[r²SCAN] Ca3Ga2P4 (C2/c): net magnetization = 0.00 μB per atom
[r²SCAN] tetragonal arsenic pentoxide: net magnetization = 0.00 μB per atom
[r²SCAN] Ta6AlSb (Pm-3): net magnetization = 0.00 μB per atom
[r²SCANh] BaCdO2 (Pnma): net magnetization = 0.00 μB per atom
[r²SCAN] AuCu3-type ScPd3: net magnetization = 0.00 μB per atom
[r²SCAN] TiZn3Ga3 (Cmmm): net magnetization = 0.00 μB per atom
[r²SCANh] Mg24CdZn7S32 (P-43m): net magnetization = 0.00 μB per atom
[r²SCAN+rVV10] half-Heusler TiPdSn: net magnetization = 0.00 μB per atom
[r²SCAN] InBF4 (Pnma): net magnetization = 0.00 μB per atom
[r²SCAN] bilayer perovskite Sr3Rh2O7 (remark: the magnetic order is undecided): net magnetization = 0.17 μB per atom
[r²SCAN+rVV10] Li4Sr3Si2N6 (C2/m): net magnetization = 0.00 μB per atom
[r²SCANh] Zn16TiSi7O32 (I-4): net magnetization = 0.00 μB per atom
[B3LYP] InAl26P27 (F-43m): net magnetization = 0.00 μB per atom
[r²SCAN+rVV10] CaMgTl (Pnma): net magnetization = 0.00 μB per atom
[r²SCAN+rVV10] PbLa2Se4 (I-42d): net magnetization = 0.00 μB per atom
[r²SCAN] La2Au3Ge (Fmmm): net magnetization = 0.00 μB per atom